Calculated properties

With binary-encounter-Bethe (BEB) theory on G0W0 levels//ωB97X-D3(BJ), we obtain for gaseous AlCl2(NC4H8) (name: dichloro(pyrrolidino)aluminium) (remark: not checked against measurements) an electron energy at which the ionization cross section peaks of 71 eV.
With r2SCAN ΔSCF, we obtain for a Ga atom (with a share of the trapped electrons; neighbours O at 1.87, 1.89 and 1.92 Å; nearest metal Zn at 2.31 Å; 4.15 Å from the defect) at interstitial H (charge -1; as a hydroxyl; nearest metals Zn at 2.2 Å, Zn at 2.5 Å, Ga at 2.5 Å, Ga at 2.7 Å and Ga at 2.7 Å) in Ga-Zn-O in the amorphous phase (Ga:Zn at. ratio 2:1) (remark: not checked against measurements; a learned potential made the glass; the structure isn't a minimum in HSE06; metals trap two of the electrons; includes a lasting rearrangement of the glass; without the cell's charged background, about 0.2 eV higher per unit of positive charge) an E$_B$(Ga 2p) − ⟨E$_B$(Ga 2p, defect-free film)⟩ of -1.05 eV.
Calculations on N at a vacancy trap on the W sublattice of WC in P$\bar{6}$m2, #187 (N next to 5 W and 1 C, host C displaced off the lattice sites, including the vacancy's formation, N taken from N2 gas, removed W referred to the pure element) with RPBE on rescaled r2SCAN geometries (remark: not checked against measurements) yield an energy of solution ΔE$_{sol}$ (ZPE not included) of 6.03 eV and an energy of dissolution (r2SCAN ZPVE included) of 6.06 eV.
Calculations on an ordered monolayer of the carboxylic acid C9H18O2 (R-COOH → RCOO* + ½ H2, R = octyl) on unfunctionalized TiC(100) (3.57 molecules per nm², 1 per cell) with BEEF-vdW on rev-vdW-DF2 geometries (remark: this kind of calculation missed its lab check; such changes were mostly too negative) yield a ΔΦ of -0.27 eV.
Calculations on the etch step (*Si)2(*SiI)SiI + Br(g) → (*Si)2SiIBr + *SiI• (Br• breaking the Si-Si dimer bond) on Si(100)-(2×1), with one I on each dimer atom (1.18 nm² cell) with rev-vdW-DF2//r2SCAN+rVV10 (remark: not checked against measurements; includes the strain of a crowded layer; other bonds change too; without the halogen atom's spin-orbit coupling) yield a reaction energy from the separated reactants to the product, at the best site found of -0.13 eV.
Calculations on oxidation of the SiF$_3$-H Si-H bond by H$_2$O$_2$ in F⁻-containing aqueous solution (3 further explicit waters, etchant at 1 mol/L, its parts already together, multistep oxidation) with r2SCAN-D4/SMD//B3LYP-D4 (remark: this method missed its lab check) yield an overall free-energy barrier ΔG‡ (25 °C, largest climb from the reactants or any earlier minimum, even an off-pathway one) of 56.2 kJ mol⁻¹ and a log10 of the per-bond transition state theory rate in s⁻¹ at 25 °C with 1 M preformed etchant complex of 2.9.
Calculations on a Ga atom (bonded to 4 O at 1.76 to 1.95 Å) in In-Ga-O in the amorphous phase (In:Ga at. ratio 1:2) (defect-free, quenched sample 4) with r2SCAN with semicore states (remark: such values missed their lab check; a learned potential made the glass) yield a NQCC C_Q for Ga-71 of 24.7 MHz.
With r2SCAN, we obtain for cleavage on the (100) plane of TiSi2 in Cmcm (C49 structure, axes a < c < b, a cut that shares one atomic plane's atoms between the two sides, with 1 Ti and 1 Si per cell outermost on one side and 1 Ti and 3 Si per cell on the other) (remark: r2SCAN probably overstates the clean faces' magnetism; this cut was chosen for its relaxed work, and a flat one may break fewer bonds) a cohesive stress at a rigid separation of 1.4 Å of 15.5 GPa, a cohesive stress at a rigid separation of 1.9 Å of 8.04 GPa, a cohesive stress at a rigid separation of 2.6 Å of 3.57 GPa and a cohesive stress at a rigid separation of 3.6 Å of 1.52 GPa.
Calculations on a fluorine-for-nitrogen substitution complexed with a manganese-for-gallium substitution in GaN (charge -1, spin 5/2, about C1 symmetry, nucleus: Ga with 3 N at 1.96 to 2.03 Å and 1 F at 2.13 Å, 3.17 Å from the atom with the most spin) with HSE06 (remark: the isotropic part lacks core polarization) yield a smallest-magnitude principal value of the ⁶⁹Ga hyperfine tensor of 26.7 MHz, a gallium-69 hyperfine parameter along the principal axis of second-strongest coupling of 27.6 MHz and a ⁶⁹Ga A-tensor eigenvalue of largest magnitude of 30.9 MHz.
Calculations on substitutional Sb solute on the Se site at the (0001) deformation fault (I2) in CdSe in P6$_3$mc, #186 (charge -1) with PBEsol on rescaled r2SCAN geometries (VASP) (remark: not checked against measurements; uncertain by about 0.01 eV from the potential step across the fault) yield a dopant segregation energy at the site closest to the fault plane, taken from the side of the polar fault with the lower dopant energy, negative values meaning segregation is favored of 0.007 eV and a dopant segregation energy at the most favorable site near the fault, taken from the side of the polar fault with the lower dopant energy, negative values meaning segregation is favored of -0.006 eV.
Calculations on a C atom (bonded to O and Mo, and to O of the surface) of intact adsorbed Mo(CO)6 on clean m-HfO$_2$(001) (coverage 0.95 per nm²) with PBEsol ΔSCF on r2SCAN+rVV10 geometries (remark: not checked against measurements; the surface is metastable, as it has a lower form; a bond of the surface opens) yield a core-level C 1s binding-energy shift relative to C bonded to O and Mo in gaseous hexacarbonylmolybdenum of -0.79 eV.
Calculations on H abstraction from adsorbed Mo((CH$_3$)$_3$CN)2(N(CH$_3$)$_2$)2, giving Mo((CH$_3$)$_3$CN)2(CH$_3$NCH$_2$)(N(CH$_3$)$_2$)* and H*, on Mo(110) at a CO precoverage of 4.6 nm⁻² (1.75 nm² cell) with r2SCAN+rVV10//rev-vdW-DF2 (remark: the same calculation in rev-vdW-DF2 missed its lab check on clean surfaces' barriers) yield an E$_{TS}$ − E$_{IS}$, with the adsorbed reactant as initial state of 0.49 eV and a transition-state destabilisation relative to the clean surface, both energies referenced to the gas (positive = less stable) of 0.22 eV.